Simulation summary

cubic Mn₂CoSn (F4̄3m) was studied in GW (G0W0@PBEsol), where its calculated band gap equals 0.00 eV.